Computed values

We ran hybrid DFT (HSE06) on CoIrMnGe in F-43m, cubic and found that its bulk modulus K is 181 GPa. We ran MACE-MPA-0 (machine-learned potential) on RuWMo4 in P4/mmm, tetragonal and found that its bulk modulus K is 289 GPa. We ran hybrid DFT (HSE06) on AgRbH3 in I4/mmm, tetragonal and found that its bulk modulus K is 13 GPa. When Zn5BeSe6 in P3m1, trigonal is calculated with PET-MAD-S 1.6 (machine-learned potential), the bulk modulus K is 62 GPa. When Ag4MgCa in F-43m, cubic is calculated with DFT-PBEsol, the bulk modulus K is 76 GPa. When MoNi2Al in P4/mmm is calculated with PET-OMat-S (machine-learned potential), the bulk modulus K is 188 GPa. When SnCs2S2O8 in R-3m, rhombohedral is calculated with MACE-MPA-0 (machine-learned potential), the bulk modulus K is 25 GPa. We ran DFT-PBEsol on InZnAgHf in P4mm, tetragonal and found that its bulk modulus K is 107 GPa. We ran DFT (r2SCAN) on Zn6Se2TeS3 in P1, triclinic and found that its bulk modulus K is 68 GPa. When stannite ZnCu2SiS4 is calculated with PET-OMAD-S (machine-learned potential), the bulk modulus K is 88 GPa. We ran DFT-PBEsol on La2Lu3ZrGa4 in C222 and found that its bulk modulus K is 67 GPa. We ran DFT-PBEsol on TiCa6O8 in Fm-3m, cubic and found that its bulk modulus K is 114 GPa. When InHfTaC in P-6m2, hexagonal is calculated with PET-MAD-S 1.6 (machine-learned potential), the bulk modulus K is 125 GPa. We ran DFT-PBEsol on PbSn2Au3 in R32, rhombohedral and found that its bulk modulus K is 85 GPa. We ran SevenNet-0 (machine-learned potential) on CaBa2F6 in Immm, orthorhombic and found that its bulk modulus K is 55 GPa. We ran DFT-PBEsol on Y2La4O9 in P3m1, trigonal and found that its bulk modulus K is 130 GPa. We ran SevenNet-0 (machine-learned potential) on TiScS in P4/nmm, tetragonal and found that its bulk modulus K is 81 GPa. When ZnMg2I6 in C2/m, monoclinic is calculated with rVV10, the bulk modulus K is 21 GPa. When Ga3BP4 in Pmm2, orthorhombic is calculated with GFN1-xTB (tight binding), the bulk modulus K is 81 GPa. We ran PET-OMAD-S (machine-learned potential) on Au2AgPd6Mg3 in C2/m, monoclinic and found that its bulk modulus K is 136 GPa. When V2Ta2CN3 in Pm, monoclinic is calculated with MACE-MPA-0 (machine-learned potential), the bulk modulus K is 302 GPa. We ran PET-OMAD-S+D3(BJ) (machine-learned potential) on Ga2AlAs3 in Cmc21 and found that its bulk modulus K is 68 GPa. When BaSb2O6 in Pbam, orthorhombic is calculated with N12, the bulk modulus K is 135 GPa. When WLi3O3F3 in R3, rhombohedral is calculated with hybrid DFT (HSE06), the bulk modulus K is 64 GPa.